Calculated properties

Q: What does DFT-r2SCAN give for a neutral missing B atom in tetragonal B2FeMnSc in I-4m2 (supercell of 25 atoms)?
A: The average DOS within approximately ±0.4 eV of the Fermi level is 0.473 states/eV per atom, the spin polarization ratio near the Fermi energy is 6.61 %, the net spin magnetization integrated over the cell is 18.04 Bohr magnetons and the largest local magnetic moment (spin contribution) is 2.489 Bohr magnetons.

Q: What does SevenNet-0+D3(BJ) (machine-learned potential) give for BaMgAg2V2O8 in P-3?
A: The isotropic shear modulus μ (Hill approximation) is 25.88 GPa, the VRH Young's modulus is 70.24 GPa, the elastic constant C11 is 126.1 GPa, the elastic constant C12 is 79.58 GPa, the elastic constant C13 is 56.22 GPa and the elastic constant C33 is 108.5 GPa.

Task: estimate the AM05 result for SrPd2Au4 in I4/mmm.
Answer: average DOS within approximately ±0.4 eV of the Fermi level 0.387 states/eV per atom

Q: What does DFT-PBEsol give for monoclinic Ni3W4 in Cm?
A: The mean atomic volume is 13.6 Å³/atom.

Q: What does DFT-PBEsol give for the (10-11) surface of Sc4HfAl2 in R-3m (12.3 Å film)?
A: The surface energy σ is 1.54 J m-2.

Q: What does DFT-r2SCAN give for hexagonal Ga6Ni4Y in P-6m2?
A: The a-axis length is 6.867 Å and the c is 3.897 Å.

Task: estimate the DFT-PBEsol result for a neutral missing P atom in tetragonal Al2GaInP4 in I-42m (supercell of 40 atoms).
Answer: calculated largest gap near EF 1.034 eV and calculated energy of the lowest unoccupied state relative to the highest occupied state 0.000 eV

Task: estimate the r2SCAN+SOC result for an In-for-Mg substitution (14-fold site) in tetragonal AgBa4Mg3 in P4/mmm (1/12 substitution) (remark: doubtful: it includes the strain energy of another functional's geometry).
Answer: energy of substitution -1.02 eV

Q: What does r2SCAN+rVV10 give for an In-for-Sn substitution (site 1 of 2) in trigonal PtSe8Sn2Ti in P3m1 (1/6 substitution)?
A: The a-axis length is 3.741 Å, the c is 23.50 Å, the avg. dopant–NN distance (6 neighbors) is 2.722 Å and the relative change in mean atomic volume is -1.670 %.

Task: estimate the DFT-HSE06 result for the tetragonal La5PSb4(001) surface in I4/mmm (slab thickness = 15.9 Å) (remark: doubtful: it includes the strain energy of another functional's geometry).
Answer: surface energy σ 0.52 J m-2

Task: estimate the DFT-r2SCAN result for a neutral missing W atom (4-fold site) in orthorhombic B3RhW3 in Cmcm (supercell of 42 atoms).
Answer: avg. 1NN radial relaxation around the defect (+ outward, − inward) -0.080 Å and greatest distance moved by any host atom 0.101 Å

Task: estimate the DFT-r2SCAN result for a Sb-for-S substitution in monoclinic K2MoO2S2 in C2/c (1/8 substitution) (remark: doubtful: the moment doesn't fit the electron count, so bands are partly filled on this k-mesh).
Answer: net spin magnetization integrated over the cell 0.509 Bohr magnetons and largest local magnetic moment (spin contribution) 0.144 Bohr magnetons

Q: What does DFT-HSE06 give for the (001) surface of Ni4Al in Imma (11.9 Å film) (remark: doubtful: it includes the strain energy of another functional's geometry)?
A: The surface energy σ is 1.77 J m-2.

Q: What does DFT (LDA) give for trigonal AlAsGa5P5 in P3m1?
A: The calculated largest gap near EF is 1.046 eV and the calculated energy of the lowest unoccupied state relative to the highest occupied state is 1.046 eV.

Q: What does mBEEF give for a neutral Ru-on-W antisite in orthorhombic NbRuTiW in Pmmm (32-atom simulation cell, with respect to the elemental phases) (remark: doubtful: it includes the strain energy of another functional's geometry)?
A: The energy of formation is -1.25 eV.

Q: What does DFT-PBEsol give for a neutral missing Fe atom (next to 8 Co) in tetragonal Co4Fe5Ni in P4/m (supercell of 30 atoms)?
A: The avg. 1NN radial relaxation around the defect (+ outward, − inward) is -0.038 Å and the greatest distance moved by any host atom is 0.094 Å.

Q: What does PET-OMat-S (machine-learned potential) give for Sc2Cu4AlGa5 in Cmmm?
A: The mean atomic volume is 15.8 Å³/atom.

Task: estimate the DFT-HSE06 result for the CrB-type GeY(100) surface in Cmcm (slab thickness = 6.4 Å).
Answer: calculated energy band gap 0.00 eV
In the lab, bulk GeY (Cmcm) shows a band gap of 0 eV (metallic, no gap).

Task: estimate the DFT-r2SCAN result for a neutral missing In atom (site 1 of 4) in trigonal AlAsIn2P2 in P3m1 (48-atom simulation cell, with respect to the elemental phases) (remark: doubtful).
Answer: energy of formation 3.60 eV

Task: estimate the r2SCAN+SOC result for monoclinic Ag9Au2Pt16 in C2/m (widely separated impurity pair).
Answer: average DOS within approximately ±0.4 eV of the Fermi level 0.762 states/eV per atom

Q: What does DFT-r2SCAN give for the rhombohedral Co2Sn4Zn(10-11) surface in R-3m (slab thickness = 3.6 Å)?
A: The surface energy σ is 0.90 J m-2.

Q: What does DFT-HSE06 give for the (010) surface of Cs2BaCd2O4 in C2/m (7.9 Å film)?
A: The surface energy σ is 0.39 J m-2.

Task: estimate the DFT-HSE06 result for As substituting for N in Sc3AlN2 in P63/mmc (1 in 16).
Answer: average DOS within approximately ±0.4 eV of the Fermi level 0.260 states/eV per atom

Q: What does PET-MAD-S 1.6 (machine-learned potential) give for monoclinic Na2Pb2S3 in C2/m?
A: The B0 is 25 GPa.